Computed values

crystal & symmetry & system & functional & remark & result \\
\hline
titanium ruthenium phosphide (TiRuP) & P-62m, no. 189 & - & PBEsol & not checked against measurements; the phonons aren't converged; the lattice has imaginary phonons at 295 K in one or more functionals & ρλ along the a axis at constant λ 27.7 ×10⁻¹⁶ Ω m²; c-axis ρ₀λ figure of merit in the constant-mean-free-path approximation 7.02 ×10⁻¹⁶ Ω m²; orientation-averaged ρ₀λ figure of merit in the constant-mean-free-path approximation 14.0 ×10⁻¹⁶ Ω m² \\
HfAu3 intermetallic & Pmmn, no. 59 & with lattice parameters ordered a < b & LAK & not checked against measurements & ρλ along the a axis at constant λ 16.0 ×10⁻¹⁶ Ω m²; ρ₀λ product along b (constant mean free path approximation) 9.47 ×10⁻¹⁶ Ω m²; c-axis ρ₀λ figure of merit in the constant-mean-free-path approximation 21.9 ×10⁻¹⁶ Ω m²; orientation-averaged ρ₀λ figure of merit in the constant-mean-free-path approximation 14.0 ×10⁻¹⁶ Ω m² \\